First-principles data

YSc2In2N5 (space group Imm2), -2% biaxial strain in the (001) plane by HSE => theoretical smallest valence-to-conduction band gap at the same k-point 1.919 eV
CdCoO2 (space group R-3m), -3.6% biaxial strain in the (11-20) plane, other dimensions held by GGA-PBEsol => magnetic moment per atom 0.75 μB/atom
AgAlTe2 (space group P-3m1) by GGA-PBE (remark: without LO-TO splitting) => highest-frequency Γ mode without LO–TO splitting 263 cm-1
PdAl2Si2 (space group P-3m1) by r²SCAN (remark: doubtful: it includes the strain energy of another functional's geometry) => formation energy per atom -0.01 eV per atom